Computed values

ωB97M-V//ωB97X-D3(BJ) predicts that dissociative ionization of gaseous MoOCl(OH) into MoO(OH) + Cl⁺ + 2 e⁻ by electron impact (remark: not checked against measurements) has a thermochemical threshold at 0 K of 17.33 eV.